Calculated properties

According to HSE03, a (101̄0) surface slab of CrLiRb₂I₆ (≈14-Å-thick layer with the outermost I substituted by Br, indices in the ordered crystal's lattice basis) has a conduction band minimum below the vacuum level of 3.77 eV. At the DFT-HSE06 level, Mg substituting for Li (9-fold site) in LiP (P21/c) (1 in 32) shows an energy of substitution of 1.45 eV.